Simulation summary

crystal	case	method	result
gaseous Ga(CF3)2⁺	singlet, cation of: bis(trifluoromethyl)gallium	ωB97X-D3(BJ)	Ga Hirshfeld charge 0.87 e; Hirshfeld charge on each trifluoromethyl ligand 0.07 e
gaseous Ga(allyl)Me2⁺	doublet, cation of: (allyl)dimethylgallium	ωB97X-D3(BJ)	Ga Hirshfeld charge 0.62 e; total Hirshfeld charge of the allyl fragment 0.42 e; net Hirshfeld charge of each methyl (CH3) ligand -0.02 e; Hirshfeld ρs(Ga) 0.09; Hirshfeld spin population on the allyl ligand 0.90; sum of Hirshfeld atomic spin populations within each CH3 ligand 0
gaseous GaF3(NHMe2)⁺	doublet, in loosely held pieces, cation of: (dimethylamine)trifluorogallium	ωB97X-D3(BJ)	Ga Hirshfeld charge 0.88 e; minimum Hirshfeld charge on a single F atom -0.26 e; most positive Hirshfeld charge on a single F atom -0.25 e; Hirshfeld ρs(Ga) 0.00; Hirshfeld spin population per F atom 0.00
gaseous GaCl2(SMe)	name: dichloro(methanethiolato)gallium	ωB97X-D3(BJ)	Ga Hirshfeld charge 0.47 e; Hirshfeld charge per Cl atom -0.20 e; Hirshfeld charge on the methanethiolato ligand -0.08 e
gaseous GaMe2(O2CH)	name: (formato)dimethylgallium	ωB97X-D3(BJ)	Ga Hirshfeld charge 0.54 e; net Hirshfeld charge of each methyl (CH3) ligand -0.14 e; Hirshfeld charge on the formato ligand -0.26 e
gaseous GaH2(OH)⁻	doublet, anion of: dihydrido(hydroxo)gallium	ωB97X-D3(BJ)	Ga Hirshfeld charge -0.15 e; lowest Hirshfeld charge on a terminal H atom bonded to the central Ga -0.23 e; highest Hirshfeld charge on a terminal H atom bonded to the central Ga -0.21 e; sum of Hirshfeld atomic charges over the OH ligand -0.40 e; Hirshfeld ρs(Ga) 0.79; lowest spin population from Hirshfeld analysis for a terminal hydrogen attached to the gallium centre 0.06
gaseous GaMe(SH)⁻	singlet, anion of: methyl(sulfanyl)gallium	ωB97X-D3(BJ)	Ga Hirshfeld charge -0.18 e; methyl ligand charge (Hirshfeld) -0.38 e; Hirshfeld partial charge of the hydrosulfido ligand -0.44 e
gaseous GaMe2(CH2SiMe3)	name: dimethyl(trimethylsilylmethyl)gallium	ωB97X-D3(BJ)	Ga Hirshfeld charge 0.50 e; net Hirshfeld charge of each methyl (CH3) ligand -0.17 e; Hirshfeld charge on the trimethylsilylmethyl ligand -0.15 e
gaseous GaH2Et⁺	doublet, cation of: ethyldihydridogallium	ωB97X-D3(BJ)	Ga Hirshfeld charge 0.71 e; Hirshfeld charge on each terminal H atom bonded to the central Ga -0.03 e; ethyl ligand charge (Hirshfeld) 0.35 e; Hirshfeld ρs(Ga) 0.20; Hirshfeld spin population per terminal H on the central Ga 0.04; Hirshfeld spin population of the C2H5 ligand 0.73
gaseous Ga(CF3)2⁻	singlet, anion of: bis(trifluoromethyl)gallium	ωB97X-D3(BJ)	Ga Hirshfeld charge -0.08 e; Hirshfeld charge on each trifluoromethyl ligand -0.46 e
gaseous GaMe3(CO)⁺	doublet, cation of: carbonyltrimethylgallium	ωB97X-D3(BJ)	Ga Hirshfeld charge 0.57 e; least positive methyl ligand charge (Hirshfeld) -0.02 e; most positive Hirshfeld ligand charge q(CH3) 0.24 e; carbonyl ligand Hirshfeld charge q(CO) 0.24 e; Hirshfeld ρs(Ga) 0.14; min. Hirshfeld spin pop., single CH3 ligand 0.05
gaseous GaMe(Me-amd)	name: (N,N'-dimethylacetamidinato)(methyl)gallium	ωB97X-D3(BJ)	Ga Hirshfeld charge 0.27 e; methyl ligand charge (Hirshfeld) -0.17 e; Hirshfeld charge on the N,N'-dimethylacetamidinato ligand -0.10 e; Hirshfeld ρs(Ga) 0.74; CH3 spin population (Hirshfeld) 0.13; Hirshfeld spin population on the N,N'-dimethylacetamidinato ligand 0.12